formula; system; method; distance between the Ni and Cl atoms whose bond is broken in the reaction [Å]; Mayer bond order for the nickel–chlorine bond that undergoes cleavage in the reaction; distance between the Al and C atoms whose bond is broken in the reaction [Å]; Mayer bond order for the aluminum–carbon bond that undergoes cleavage in the reaction; r_Ni–C (bond formed during the reaction) [Å]; Mayer bond order of the Ni–C bond formed in the reaction
reactant complex of the gas-phase ligand exchange Ni(tmeda)Cl2 + Al(CH3)3 → Ni(tmeda)(CH3)Cl + Al(CH3)2Cl; "triplet; tmeda: tetramethylethylenediamine"; ωB97X-V; 2.28; 0.64; 1.99; 0.96; 3.38; 0.06